At the DFT (r2SCAN) level, Al1 N6 Sc5 (P2/m, monoclinic) shows a S-wave velocity of the polycrystalline material of 6.181 km s⁻¹ and a Debye temperature from elastic constants of 914.7 K.